Calculations on La4CoSnBi in P21/m with r2SCAN meta-GGA yield a density of states within about 0.4 eV of the Fermi level of 0.542 states/eV per atom. With r2SCAN meta-GGA, we obtain for Ir substituting for Pt in Mg6Rh2Pt in P-3m1 (1 in 4) a density of states within about 0.4 eV of the Fermi level of 0.290 states/eV per atom. Calculations on Sn substituting for Co in C15 NbCo2 in Fd-3m (1 in 16) with r2SCAN meta-GGA yield a density of states within about 0.4 eV of the Fermi level of 1.364 states/eV per atom. Calculations on Bi_Pt in Cu3Au-type Cu3Pt (substituted fraction x = 1/8) with r2SCAN meta-GGA yield a density of states within about 0.4 eV of the Fermi level of 0.305 states/eV per atom. Calculations on a neutral Y vacancy in YNiSi in I41md (30-atom cell) with r2SCAN meta-GGA yield a density of states within about 0.4 eV of the Fermi level of 0.680 states/eV per atom. With HSE12s, we obtain for AlNi2Ti2 in P4/mbm, no. 127 a density of states within about 0.4 eV of the Fermi level of 0.462 states/eV per atom. Calculations on a neutral N interstitial in Ba2MgAu4Si3 in P-4m2 (40-atom cell) with optB88-vdW yield a density of states within about 0.4 eV of the Fermi level of 0.393 states/eV per atom. With DFT (PBEsol), we obtain for Zr3GeN2 in P6_3/mmc, no. 194 a density of states within about 0.4 eV of the Fermi level of 0.340 states/eV per atom.